Calculated properties

| crystal | space group | system | functional | remark | result |
|---|---|---|---|---|---|
| CeFeGe3 | I4mm | +1% uniaxial strain along [001] | DFT (PBEsol) | doubtful: the average over energy may be far from the value at the Fermi level itself, and can even change the other way | D(E) averaged from about 0.2 eV below to about 0.2 eV above EF 1.087 states/eV per atom |
| intermetallic SrMgAl4 | P6/mmm | lattice fixed to that of SrMgGa4 | r2SCAN+SOC | - | D(E) averaged from about 0.2 eV below to about 0.2 eV above EF 0.433 states/eV per atom |
| intermetallic MoAu2Ag | P4/mmm | - | r2SCAN meta-GGA | - | D(E) averaged from about 0.2 eV below to about 0.2 eV above EF 0.601 states/eV per atom; ⟨vF⟩ 4.825 10⁵ m/s; Drude ħω_p (rms average over x, y and z) 5.713 eV; basal-plane Drude plasma energy ħω_p 6.312 eV; c-axis unscreened plasma energy 4.269 eV; orientationally averaged ρλ figure of merit 9.772 10⁻¹⁶ Ω m² |
| intermetallic NbCo4Al | F-43m | +0.75% axial strain in the [001] direction | HSE06 hybrid DFT | - | D(E) averaged from about 0.2 eV below to about 0.2 eV above EF 0.553 states/eV per atom; strain energy per atom 0.413 meV/atom; σ_uniaxial (tensile > 0) 1.538 GPa |
| intermetallic Cd3Pt4Zn | I4/mmm | - | r2SCAN+D3(BJ)-ATM | - | D(E) averaged from about 0.2 eV below to about 0.2 eV above EF 0.240 states/eV per atom |
| intermetallic LaSc2Ga3 | P4/mmm | biaxial ε∥ = +0.8%, (001) plane | HSE06 hybrid DFT | - | D(E) averaged from about 0.2 eV below to about 0.2 eV above EF 0.372 states/eV per atom; strain energy per atom 1.057 meV/atom; average of the two in-plane principal stresses (tension taken as positive) 0.883 GPa |
| intermetallic Ba2SrCa | F-43m | - | HSE06 hybrid DFT | - | D(E) averaged from about 0.2 eV below to about 0.2 eV above EF 1.210 states/eV per atom; GH 6.93 GPa; E_VRH 17.15 GPa; elastic modulus C11 14.40 GPa; elastic modulus C12 9.14 GPa; elastic modulus C44 12.94 GPa |
| intermetallic Rh2Fe3 | I4/mmm | - | WC | - | D(E) averaged from about 0.2 eV below to about 0.2 eV above EF 0.863 states/eV per atom; spin polarization around the Fermi energy -68.97 %; highest spin magnetic moment among all atomic sites 3.163 μB |
| Hf2ScN | P63/mmc | - | DFT (PBEsol) | - | D(E) averaged from about 0.2 eV below to about 0.2 eV above EF 1.034 states/eV per atom |
| gold antimonide AuSb | I4/mmm | - | optB88-vdW | - | D(E) averaged from about 0.2 eV below to about 0.2 eV above EF 0.541 states/eV per atom; ⟨vF⟩ 10.05 10⁵ m/s |
| intermetallic Ag8Al | I4/mmm | biaxial ε∥ = +3%, (110) plane | r2SCAN meta-GGA | - | D(E) averaged from about 0.2 eV below to about 0.2 eV above EF 0.267 states/eV per atom; strain energy per atom 7.033 meV/atom; average of the two in-plane principal stresses (tension taken as positive) 1.471 GPa |
| intermetallic In3Sn | Pmmn | - | rev-vdW-DF2 | doubtful | D(E) averaged from about 0.2 eV below to about 0.2 eV above EF 0.449 states/eV per atom |